First-principles data

## low-density amorphous SiO2 network, one He atom
transition-state theory on rev-vdW-DF2 on r2SCAN+rVV10 geometries results
remark: not checked against measurements; the glass is a bond-switching model; may be far too high, as there is hardly a barrier; uncertain by an order of magnitude or more; a real film may be far more permeable; in some cells what the saddle joins is unconfirmed, or the top is approximate, as no saddle converged
decadic logarithm of the gas permeability coefficient in mol/(m s Pa), low-concentration limit, 25 °C, median of 5 model cells: -12.2
decadic logarithm of the gas permeability coefficient in mol/(m s Pa), low-concentration limit, 200 °C, median of 5 model cells: -12.3
decadic logarithm of the gas permeability coefficient in mol/(m s Pa), low-concentration limit, 400 °C, median of 5 model cells: -12.3
decadic logarithm of the gas permeability coefficient in mol/(m s Pa), low-concentration limit, 900 °C, median of 5 model cells: -12.2